Calculated properties

* hexagonal RuOs3Al12 in P-6m2: HSE06 formation energy -0.58 eV atom⁻¹
* AgSbS2 in R-3: r2SCAN+rVV10 formation energy -0.24 eV atom⁻¹ [measured: AgSbS2 (phase not stated): formation enthalpy = -103 kJ/mol (298 K, EMF)]
* tetragonal NaHg2GaPo4 in I-42m: r2SCAN+rVV10 formation energy -0.22 eV atom⁻¹
* monoclinic CaZn2TiTaN5 in Cc: HSE06 formation energy -0.90 eV atom⁻¹
* monoclinic Li3TaO4 in C2/m: PBEsol formation energy -2.55 eV atom⁻¹
* LiGaTe2 in P-4m2: r2SCAN+rVV10 formation energy -0.69 eV atom⁻¹
* trigonal Ba3Ti3O6(BO3)2 in P31m: r2SCANh formation energy -3.25 eV atom⁻¹
* trigonal Sb6Te13 in P-3m1: rev-vdW-DF2 formation energy -0.05 eV atom⁻¹
* rhombohedral Ca3MgAl6O13 in R3m: r2SCAN formation energy -3.23 eV atom⁻¹
* monoclinic Be3V2O8 in C2: r2SCAN formation energy -2.62 eV atom⁻¹
* tetragonal NpB4 in P4/mbm: r2SCAN formation energy -0.60 eV atom⁻¹
* tetragonal K2MnV2O7 in P-42_1m: r2SCAN+U formation energy -2.39 eV atom⁻¹
* orthorhombic TiNbO4(OH) in Pnma: HSE06+D3 formation energy -2.53 eV atom⁻¹
* PbSbTe3 in Cm: r2SCAN formation energy -0.19 eV atom⁻¹
* monoclinic Pr2MgNiO6 in P2_1/c: PBEsol formation energy -2.54 eV atom⁻¹
* BaScSi in P4/nmm: r2SCAN+rVV10 formation energy -0.58 eV atom⁻¹
* L21 Fe2VSi: r2SCAN formation energy -0.36 eV atom⁻¹
* trigonal Li2Ca5Si4S8 in P-3m1: r2SCAN+rVV10 formation energy -1.64 eV atom⁻¹
* rhombohedral SrSn2P2 in R-3m: HSE06 formation energy -0.55 eV atom⁻¹
* tetragonal Tb2CrTaO7 in P4_122: r2SCAN+U formation energy -3.45 eV atom⁻¹
* trigonal Fe2Co in P-3m1: r2SCAN formation energy -0.16 eV atom⁻¹
* AgBr2 in P4/nmm: rev-vdW-DF2 formation energy -0.12 eV atom⁻¹
* hexagonal Zr2NiP2 in P6_3/mmc: r2SCAN formation energy -1.42 eV atom⁻¹
* La5Mo4O16 in P1: r2SCAN+U formation energy -2.99 eV atom⁻¹
* trigonal Mg2InBi2 in P-3m1: r2SCAN formation energy -0.16 eV atom⁻¹
* rhombohedral Na2Ca3Br6Cl2 in R-3m: r2SCAN+rVV10 formation energy -2.24 eV atom⁻¹
* hexagonal BaGeO3 in P6_3cm: HSE06 formation energy -2.24 eV atom⁻¹
* YSc6Se8 in Immm: r2SCAN formation energy -1.93 eV atom⁻¹
* In7Ir9S24 in C2/m: r2SCAN+rVV10 formation energy -0.58 eV atom⁻¹
* monoclinic Tl2LaSbS4 in C2: r2SCAN+rVV10 formation energy -1.06 eV atom⁻¹
* RbK2Na6Bi3 in P-3m1: r2SCAN+rVV10 formation energy -0.52 eV atom⁻¹
* BaAuO2 in P4/mmm: r2SCAN formation energy -1.56 eV atom⁻¹